Simulation summary

Crystal	Symmetry	System	Method	Substitution energy E_sub [eV]
tetragonal WSi2	No. 139	tantalum atom occupying a tungsten lattice site, (001)-oriented, in-plane biaxial strain of -0.5%, 1 of 9 sites doped	MACE-MPA-0 (machine-learned potential)	-0.1
MoSiC2	P3m1	Fe substituting for Mo (site 1 of 2), 1 in 8	MACE-MPA-0 (machine-learned potential)	1.0